First-principles data

At the GGA-PBEsol level, Al2InB3P3Sb3 [P31m] (remark: doubtful) shows a static permittivity of 12.3.
According to GGA-PBEsol, CuSbSe [P213] has a Poisson's ratio (Hill average) of 0.378.